Computed values

Crystal	Symmetry	Functional	Remark	ΔEf [eV/atom]	lab value
monoclinic In6As2PSb3	C2/m	PET-MAD-S 1.6 (machine-learned potential)	-	-0.08	-
orthorhombic PtPd3Fe4	C222	SevenNet-l3i5 (machine-learned potential)	-	-0.06	-
Ta2Nb3VN6	P-6m2	PET-OMat-S (machine-learned potential)	-	-1.07	-
monoclinic W2V	C2/m	SevenNet-0 (machine-learned potential)	-	-0.18	-
cubic InNiIrSc	F-43m	optPBE-vdW	-	-0.55	-
tetragonal Zn2CuMg3	P4/mmm	DFT (PBEsol)	-	-0.06	-
monoclinic Zn2Si2PAs3	C2	WC	-	-0.16	-
trigonal CdBa2F6	P-3m1	hybrid DFT (HSE06)	-	-3.42	-
tetragonal In2AsBi	I-42d	MS0	-	-0.12	-
CsPbIrH6	P3m1	rSCAN	doubtful: it includes the strain energy of another functional's geometry	-0.21	-
In2Ga2NSb3	Pmm2	r2SCAN+SOC	-	0.00	-
trigonal V2TaS5Se	P3m1	SevenNet-l3i5 (machine-learned potential)	doubtful: it includes the strain energy of another functional's geometry	-0.88	-
BiAlS3	P21/m	DFT (r2SCAN)	-	-0.80	-
tetragonal Ta3Se2	I4/mmm	hybrid DFT (HSE06)	doubtful: it includes the strain energy of another functional's geometry	-0.58	-
Mo5RuPtAl	Pmm2	PET-OMat-S (machine-learned potential)	-	-0.18	-
rhombohedral indium(III) nitride (InN)	R3m	DFT (PBEsol)	-	0.01	InN (P63mc): formation enthalpy -4.8 kcal/mol (298 K)
orthorhombic AlIn5N6	Cmmm	DFT (PBEsol)	-	0.01	-
monoclinic AlCuAg2	P2/m	PET-OMat-S (machine-learned potential)	-	-0.03	-
VReS3Se	P3m1	rVV10	-	-0.62	-
tetragonal ZnNiCoSc3	I4/mmm	DFT (PBEsol)	-	-0.41	-
tetragonal MgCaNa2As2	P-4m2	DFT (PBEsol)	-	-0.67	-
Hf4O	Pm-3m	DFT-LDA	-	-1.23	-
cubic Ru3TiC	Pm-3m	optB86b-vdW	-	-0.24	-
monoclinic PtSeS	P2/m	DFT (PBEsol)	doubtful: it includes the strain energy of another functional's geometry	-0.40	-